First-principles data

amorphous Si2N2O, C on Si's site, mean over sites
functional: HSE06 hybrid DFT
remark: this method missed its lab check in oxides; a learned potential made the glass; only 2 of 6 sites gave a value
vertical level position in the gap measured from EV, charge change -2 to -1: 0.86 eV
Ec − E_vert(-2→-1): 3.80 eV

a-N0.5714Si0.4286, N-site Se, mean value for the sites sampled
functional: HSE06 hybrid DFT
remark: this method missed its lab check in oxides; a learned potential made the glass; only 3 of 6 sites gave a value
vertical level position in the gap measured from EV, charge change +1 to 0: 3.47 eV
Ec − E_vert(+1→0): 0.70 eV

a-Zr0.3333O0.6667, Zr-site Ir, mean value for the sites sampled
functional: HSE06 hybrid DFT
remark: this method missed its lab check; a learned potential made the glass
vertical level position in the gap measured from EV, charge change -1 to 0: 1.39 eV
Ec − E_vert(-1→0): 3.82 eV
vertical level position in the gap measured from EV, charge change -2 to -1: 2.03 eV
Ec − E_vert(-2→-1): 3.18 eV
vertical level position in the gap measured from EV, charge change -2 to -3: 4.76 eV
Ec − E_vert(-2→-3): 0.44 eV

a-Si0.3333O0.6667, Si-site S, mean value for the sites sampled
functional: HSE06 hybrid DFT
remark: this method missed its lab check; a learned potential made the glass; HSE06 spreads holes too much in silica; often inside a band
vertical level position in the gap measured from EV, charge change +1 to +2: -0.95 eV
Ec − E_vert(+1→+2): 8.43 eV

a-Hf0.3333O0.6667, interstitial Co atom, mean value for the sites sampled
functional: HSE06 hybrid DFT
remark: this method missed its lab check; a learned potential made the glass; often inside a band
vertical level position in the gap measured from EV, charge change +2 to +3: -0.04 eV
Ec − E_vert(+2→+3): 5.70 eV

a-Al0.4O0.6, Al-site Ir, mean value for the sites sampled
functional: HSE06 hybrid DFT
remark: this method missed its lab check; a learned potential made the glass
vertical level position in the gap measured from EV, charge change +2 to +1: 2.20 eV
Ec − E_vert(+2→+1): 3.26 eV
vertical level position in the gap measured from EV, charge change +1 to 0: 3.40 eV
Ec − E_vert(+1→0): 2.06 eV
vertical level position in the gap measured from EV, charge change 0 to +1: 0.77 eV
Ec − E_vert(0→+1): 4.69 eV

amorphous Ta2O5, Si on O's site, mean over sites
functional: HSE06 hybrid DFT
remark: this method missed its lab check; a learned potential made the glass; only 2 of 6 sites gave a value
vertical level position in the gap measured from EV, charge change +1 to 0: 4.45 eV
Ec − E_vert(+1→0): 0.52 eV

a-W0.25O0.75, W-site Zr, mean value for the sites sampled
functional: HSE06 hybrid DFT
remark: this method missed its lab check; a learned potential made the glass
vertical level position in the gap measured from EV, charge change -1 to -2: 3.66 eV
Ec − E_vert(-1→-2): 0.11 eV

a-La0.4O0.6, La-site Ca, mean value for the sites sampled
functional: HSE06 hybrid DFT
remark: this method missed its lab check; a learned potential made the glass
vertical level position in the gap measured from EV, charge change 0 to -1: 2.35 eV
Ec − E_vert(0→-1): 2.43 eV

a-Hf0.1818Si0.1818N0.1818O0.4545, Si-site Zn, mean value for the sites sampled
functional: HSE06 hybrid DFT
remark: this method missed its lab check in oxides; a learned potential made the glass; only 3 of 6 sites gave a value
vertical level position in the gap measured from EV, charge change -2 to -1: 0.67 eV
Ec − E_vert(-2→-1): 3.73 eV

a-Hf0.1667Si0.1667O0.6667, interstitial Pt atom, mean value for the sites sampled
functional: HSE06 hybrid DFT
remark: this method missed its lab check; a learned potential made the glass
vertical level position in the gap measured from EV, charge change +3 to +2: 1.62 eV
Ec − E_vert(+3→+2): 4.32 eV
vertical level position in the gap measured from EV, charge change +2 to +1: 4.34 eV
Ec − E_vert(+2→+1): 1.60 eV
vertical level position in the gap measured from EV, charge change +1 to +2: 0.20 eV
Ec − E_vert(+1→+2): 5.74 eV

amorphous InGaZnO4, Pb on Ga's site, mean over sites
functional: HSE06 hybrid DFT
remark: this method missed its lab check; a learned potential made the glass
vertical level position in the gap measured from EV, charge change 0 to +1: 0.73 eV
Ec − E_vert(0→+1): 1.96 eV
vertical level position in the gap measured from EV, charge change -1 to 0: 0.73 eV
Ec − E_vert(-1→0): 1.96 eV